We ran DFT-LDA on C2 Si3 Sn1 (P3m1, #156) (+1.5% biaxial strain in the (0001) plane) and found that its average DOS within approximately ±0.4 eV of the Fermi level is 0.118 states/eV per atom.